Calculated properties

At the derived from HSE06, and from the study of self-trapping (r2SCAN, with the carrier's self-interaction removed), with any spin-orbit correction level, LaTiClF6 (No. 62) shows a calculated band gap, with any spin-orbit shift, less the depth of the self-trapped electron's level of 1.75 eV.
At the derived from HSE06, and from the study of self-trapping (r2SCAN, with the carrier's self-interaction removed), with any spin-orbit correction level, RbNaTiGeO5 (No. 67) shows a calculated band gap, with any spin-orbit shift, less the depth of the self-trapped electron's level of 2.39 eV.
According to derived from HSE06, and from the study of self-trapping (r2SCAN+rVV10, with the carrier's self-interaction removed), with any spin-orbit correction, VO(AsO4) (P21/c) has a calculated band gap, with any spin-orbit shift, less the depth of the self-trapped electron's level of 2.54 eV.
At the derived from HSE06, and from the study of self-trapping (r2SCAN, with the carrier's self-interaction removed), with any spin-orbit correction level, SrHfTeO6 (No. 149) shows a calculated band gap, with any spin-orbit shift, less the depth of the self-trapped electron's level of 2.64 eV.
At the derived from HSE06, and from the study of self-trapping (r2SCAN+rVV10, with the carrier's self-interaction removed), with any spin-orbit correction level, VSbO5 (C2/c) shows a calculated band gap, with any spin-orbit shift, less the depth of the self-trapped electron's level of 2.84 eV.
According to derived from HSE06, and from the study of self-trapping (r2SCAN, with the carrier's self-interaction removed), with any spin-orbit correction, HfTiO4 (hafnium titanate) (No. 15) has a calculated band gap, with any spin-orbit shift, less the depth of the self-trapped electron's level of 3.47 eV.
According to derived from HSE06, and from the study of self-trapping (r2SCAN, with the carrier's self-interaction removed), with any spin-orbit correction, Ta7O13N3 (No. 160) has a calculated band gap, with any spin-orbit shift, less the depth of the self-trapped electron's level of 2.44 eV.
According to derived from HSE06, and from the study of self-trapping (r2SCAN+rVV10, with the carrier's self-interaction removed), with any spin-orbit correction, VF5 (vanadium(V) fluoride) (No. 62) has a calculated band gap, with any spin-orbit shift, less the depth of the self-trapped electron's level of 2.76 eV.
According to derived from HSE06, and from the study of self-trapping (r2SCAN, with the carrier's self-interaction removed), with any spin-orbit correction, Hf2TiO6 (No. 14) has a calculated band gap, with any spin-orbit shift, less the depth of the self-trapped electron's level of 3.15 eV.
At the derived from HSE06, and from the study of self-trapping (r2SCAN, with the carrier's self-interaction removed), with any spin-orbit correction level, LiTaMoO6 (P-421m) shows a calculated band gap, with any spin-orbit shift, less the depth of the self-trapped electron's level of 2.37 eV.
At the derived from HSE06, and from the study of self-trapping (r2SCAN, with the carrier's self-interaction removed), with any spin-orbit correction level, NaCaBiWO6 (No. 33) shows a calculated band gap, with any spin-orbit shift, less the depth of the self-trapped electron's level of 1.46 eV.
At the derived from HSE06, and from the study of self-trapping (r2SCAN, with the carrier's self-interaction removed), with any spin-orbit correction level, AlVO4 (aluminum orthovanadate) (No. 152) shows a calculated band gap, with any spin-orbit shift, less the depth of the self-trapped electron's level of 3.45 eV.
At the derived from HSE06, and from the study of self-trapping (r2SCAN, with the carrier's self-interaction removed), with any spin-orbit correction level, CsBiMo2O8 (cesium bismuth double molybdate) (No. 49) shows a calculated band gap, with any spin-orbit shift, less the depth of the self-trapped electron's level of 1.65 eV.
According to derived from HSE06, and from the study of self-trapping (r2SCAN, with the carrier's self-interaction removed), with any spin-orbit correction, Bi2Si3O9 (No. 176) has a calculated band gap, with any spin-orbit shift, less the depth of the self-trapped electron's level of 2.97 eV.
At the derived from HSE06, and from the study of self-trapping (r2SCAN, with the carrier's self-interaction removed), with any spin-orbit correction level, NaSrPaZrO6 (R3) shows a calculated band gap, with any spin-orbit shift, less the depth of the self-trapped electron's level of 3.18 eV.
According to derived from HSE06, and from the study of self-trapping (r2SCAN, with the carrier's self-interaction removed), with any spin-orbit correction, NaCaBiMoO6 (No. 33) has a calculated band gap, with any spin-orbit shift, less the depth of the self-trapped electron's level of 1.64 eV.